Computed values

TaPt (P4/nmm) was studied in r2SCAN meta-GGA, where its average volume per atom equals 17 A^3/atom.
Within LDA (VWN), montroydite (mercury(II) oxide) (-1% biaxial strain in the (001) plane) is found to have a calculated band gap of 1.3 eV. Experiment gives unstrained HgO (Pnma) a band gap of 2.21 eV (300 K).